First-principles data

InGaZnO4 quenched into the amorphous state at 3 K ps⁻¹, O atom (bonded to 2 In, 1 Ga and 1 Zn; 3.67 Å from the defect) at an O vacancy holding one H (charge -1; as H on metal; the missing O was bonded to 2 In and 1 Zn; nearest metals In at 1.8 Å, In at 1.8 Å, Zn at 2.0 Å, Ga at 3.0 Å and Ga at 3.4 Å) / HSE06 on r²SCAN geometries (remark: such values missed their lab check; a learned potential made the glass; metals trap two of the electrons, and in HSE06 such forms are almost never as stable as charge +1) / nuclear quadrupole coupling constant C_Q of ¹⁷O 3.12 MHz